r2SCAN+SOC predicts that MgRhCuZn in #47 has an electronic density of states near the Fermi level (within about 0.2 eV) of 0.263 states/eV per atom and an average electron speed at the Fermi level of 6.930 10⁵ m/s.

HISS gives MnBiSbO6 in #149 (remark: doubtful) a calculated bandgap of 2.5 eV.

HSE06 gives Hf2TiMnAl3 in #183 (remark: doubtful) a calculated bandgap of 0.0 eV.

LDA gives MgYPdAg in #216 a formation energy per atom of -0.6 eV atom⁻¹.

PBEsol predicts that TaNb2Mo3 in #123 has an electron-phonon resistivity at 300 K of 5 μΩ cm.

HSE06 gives TiNb2Mo3 in #35 ((100) plane strained biaxially by +3.6%, remaining dimensions unchanged) a calculated bandgap of 0.0 eV.

PBEsol gives MoNi3 in #194 a bulk modulus of 255 GPa.

PBEsol gives Cd3ZnTe4 in Pmm2 a cell volume per atom of 32 Å³/atom.

r²SCAN predicts that SrMnCoP2 in #119 has a formation energy per atom of -0.8 eV atom⁻¹.

PBEsol gives RuCo8 in #139 a total magnetic moment per atom of 1.4 μ_B/atom.

LAK gives BaRhGa3 in I4mm a calculated bandgap of 0.0 eV.

PBEsol gives Cu2ZnSiS4 in Pmn21 (+2.25% uniaxial strain along [001], other dimensions held) a lowest optical-branch frequency at the BZ center (negative for an imaginary mode) of 66.07 cm^-1.

r2SCAN+D3(BJ) predicts that Na2YScSe4 in #10 (remark: doubtful: it includes the strain energy of another functional's geometry) has a formation energy per atom of -1.9 eV atom⁻¹.

PET-OMat-S (machine-learned potential) gives CsKBrI in R3m (+1% uniaxial strain along [0001]) a cell volume per atom of 48 Å³/atom.

WC predicts that MgLa2N2 in #69 has an electronic density of states near the Fermi level (within about 0.4 eV) of 0.366 states/eV per atom.

PBEsol gives Cs2NaScH6 in Fm-3m a bulk modulus of 21 GPa.

HSE06 gives Na2ClBr in R-3m a calculated bandgap of 5.5 eV.

PBEsol gives NbSi in #221 an electronic density of states near the Fermi level (within about 0.2 eV) of 0.782 states/eV per atom, an average electron speed at the Fermi level of 4.803 10⁵ m/s, a Drude plasma energy ħω_p averaged over directions of 6.220 eV, a bulk resistivity × MFP, directional mean of 7.422 10⁻¹⁶ Ω m² and a total energy with respect to the Cmcm structure of 376.8 meV/atom.

SevenNet-0 (machine-learned potential) gives Ba3LaO4 in #12 (-3% biaxial strain parallel to (001)) a ΔE vs. the undeformed cell of 12.54 meV/atom and an average in-plane normal stress (+ tensile, − compressive) of -3.159 GPa.

HSE06 gives Al2B3As3Sb2 in #44 (P = 16 GPa) an electronic density of states near the Fermi level (within about 0.2 eV) of 0.147 states/eV per atom.

r²SCAN predicts that Ta9Sn2Pb in #12 (-1.2% biaxial strain parallel to (100)) has a cell volume per atom of 19 Å³/atom.

PBEsol predicts that Ba3Hf2TiO9 in P-3m1 has a lowest optical-branch frequency at the BZ center (negative for an imaginary mode) of 85.64 cm^-1, an average high-frequency dielectric constant of 5.286, a mean phonon thermal conductivity κph at a temperature of 300 K of 5.223 W m-1 K-1, a lattice thermal conductivity κ⊥ (normal to c) at room temperature of 5.158 W m-1 K-1, a c-axis κ_lat at room temperature of 5.352 W m-1 K-1 and a direction-averaged lattice contribution to the thermal conductivity at room temperature with every element isotopically pure of 5.238 W m-1 K-1.

PBEsol gives Sr2HfPtO6 in #12 ((001) plane strained biaxially by +3%, remaining dimensions unchanged) a lowest optical-branch frequency at the BZ center (negative for an imaginary mode) of 40.31 cm^-1, an average high-frequency dielectric constant of 5.778 and a static refractive index n(0) averaged over directions of 2.404.

SCAN gives Ta2Hf2MoP5 in #187 an electronic density of states near the Fermi level (within about 0.2 eV) of 0.564 states/eV per atom.

HSE03 gives ScAg2Al3 in #191 (lattice fixed to that of ScCu2Al3) an electronic density of states near the Fermi level (within about 0.2 eV) of 0.237 states/eV per atom.

PBEsol predicts that CdGeTeO6 in P312 has a G_VRH of 55.11 GPa, an aggregate Young's modulus Y (VRH) of 144.9 GPa, a C11 of 284.4 GPa, a C12 of 135.9 GPa and a C13 of 70.92 GPa.

PBEsol predicts that Mg3Zn3S2Se4 in #8 (lattice fixed to that of Cd3Zn3S2Se4) has a static εr of 9.

PBEsol gives Ba2TeH2 in #164 (P = 8 GPa) a cell volume per atom of 24 Å³/atom.

LAK gives Ba3Al2MoO9 in #164 a calculated smallest direct gap of 2.407 eV.

PET-MAD-S 1.6+D3(BJ) (machine-learned potential) gives Ag2SnGeBr6 in #146 a G_VRH of 2.87 GPa, an aggregate Young's modulus Y (VRH) of 8.09 GPa, a C11 of 19.75 GPa, a C12 of 15.11 GPa, a C13 of 12.06 GPa and a C33 of 17.47 GPa.

HSE06 gives WMoRhAl9 in #149 a calculated bandgap of 0.0 eV.

PBEsol gives Sr2SnSi2 in #10 an electronic density of states near the Fermi level (within about 0.4 eV) of 0.417 states/eV per atom and a highest phonon frequency at q = 0 for the cell used in the calculation of 426.3 cm^-1.